With GGA-PBEsol, we obtain for the band of the antisymmetric C-H stretch of CH2 bonded to C and N (the higher in wavenumber of 2 such; one mode per cell) at the reacting site after the step Hf(NEtMe)4 → Hf(NEtMe)3* + NEtMe* on bare Si(100), with buckled dimers (p(2×2)) (1.2 nm² cell) (remark: not checked against measurements; the product may have lower forms; rough, from few k-points) an infrared intensity (per cell, summed over both in-plane directions) of 5.9 km/mol.
Calculations on the band of the Si-O stretch of O bonded to two Hf and Si (mixed with the skeletal bend at Si bonded to three C and O; one mode per cell) at the reacting site after the step SiMe3(NMe2) → SiMe3* + NMe2* on clean monoclinic HfO₂(1̄11) surface (1.3 nm² per periodic cell) with r2SCAN+rVV10 (remark: not checked against measurements; the product may have lower forms) yield an infrared intensity (per cell, field normal to the surface) of 180 km/mol.